At the HSE06 level, an O vacancy with added 2 H near the interface of nitrided SiO2 on the polar faces of 4H-SiC (0.9 Å into the amorphous SiO2 from interface 1, the Si face, (0001), of 4H-SiC against nitrided SiO2) (remark: one site in one model) shows a spin-only total magnetic moment of the supercell, charge state 0 of 0.00 μB.
At the HSE06 level, interstitial H near the a-SiO2/a-InGaZnO4 interface (site in a-SiO2 at 1.5 Å from interface no. 1, bound to 1 O in the +1 state and to 1 In plus 1 Zn in the -1 state) (remark: one site in one model; its depth differs with its charge) shows a spin-only total magnetic moment of the supercell, charge state -1 of 0.00 μB, a shortest bond length of the H atom, to Zn, charge state -1 of 1.707 Å and an IAO partial charge on H (charge state -1) of -0.37 e.
At the HSE06 level, H interstitial near the SiO2–Si(110) interface (5.2 Å inside a-SiO2 from interface 2, coordinated by 1 O (q = +1) or 1 Si (q = -1)) (remark: one site in one model) shows a spin-only total magnetic moment of the supercell, charge state 0 of 1 μB, an IAO partial charge on H (charge state 0) of 0.03 e and a largest atomic Hirshfeld spin population, on H, charge state 0 of 0.76 μB.
At the HSE06 level, Al on Ga's site with added F near the interface of amorphous Al2O3 on amorphous InGaZnO4 (0.4 Å into the amorphous InGaZnO4 from interface 1) (remark: one site in one model) shows a spin-only total magnetic moment of the supercell, charge state 0 of 1 μB and a largest atomic Hirshfeld spin population, on O, charge state 0 of 0.50 μB.